First-principles data

Calculations on an isolated system of one neutral sodium atom and one neutral gold atom (in the lowest electronic state located) with scalar-relativistic r2SCAN yield an energy of the highest occupied orbital at an internuclear distance of 1.2 Å of -3.23 eV, an energy of the highest occupied orbital at an internuclear distance of 1.3 Å of -3.42 eV, an energy of the highest occupied orbital at an internuclear distance of 1.4 Å of -3.73 eV, an energy of the highest occupied orbital at an internuclear distance of 1.5 Å of -4.10 eV, an energy of the highest occupied orbital at an internuclear distance of 1.6 Å of -4.46 eV and an energy of the highest occupied orbital at an internuclear distance of 1.8 Å of -4.96 eV. With scalar-relativistic r2SCAN, we obtain for an isolated pair of neutral S and I atoms (lowest electronic state found) an energy of the highest occupied orbital at an internuclear distance of 2 Å of -5.18 eV and an energy of the highest occupied orbital at an internuclear distance of 2.2 Å of -5.57 eV. With scalar-relativistic r2SCAN, we obtain for an isolated system of one neutral aluminum atom and one neutral bromine atom (in the lowest electronic state located) an energy of the highest occupied orbital at an internuclear distance of 0.2 Å of -4.01 eV, an energy of the highest occupied orbital at an internuclear distance of 0.25 Å of -2.92 eV, an energy of the highest occupied orbital at an internuclear distance of 0.3 Å of -3.17 eV, an energy of the highest occupied orbital at an internuclear distance of 0.35 Å of -3.79 eV, an energy of the highest occupied orbital at an internuclear distance of 0.4 Å of -3.04 eV and an energy of the highest occupied orbital at an internuclear distance of 0.45 Å of -2.36 eV. With scalar-relativistic r2SCAN, we obtain for an isolated pair of neutral Pt and Hg atoms (lowest electronic state found) an energy of the highest occupied orbital at an internuclear distance of 0.45 Å of -3.32 eV, an energy of the highest occupied orbital at an internuclear distance of 0.5 Å of -3.91 eV, an energy of the highest occupied orbital at an internuclear distance of 0.6 Å of -5.80 eV, an energy of the highest occupied orbital at an internuclear distance of 0.7 Å of -6.46 eV, an energy of the highest occupied orbital at an internuclear distance of 0.8 Å of -6.59 eV and an energy of the highest occupied orbital at an internuclear distance of 0.9 Å of -6.87 eV.